Simulation summary

The etch step (*O)Si(CH3)3 + SF4(g) → (*O)SiF(CH3)2 + CH3(SF3)(g) (SF4 replacing CH3) on α-cristobalite SiO2(101) with 2.4 OSiMe3 and 2.4 OH per nm² (1.63 nm² cell) was studied in r2SCAN+rVV10, where its Bader atomic charge of the reacting silicon atom in the transition-state structure equals 3.04 e, its Bader atomic charge of the reacting carbon atom in the transition-state structure equals -0.54 e, its Bader atomic charge of the reacting sulfur atom in the transition-state structure equals 2.35 e and its Bader atomic charge of the reacting fluorine atom in the transition-state structure equals -0.79 e.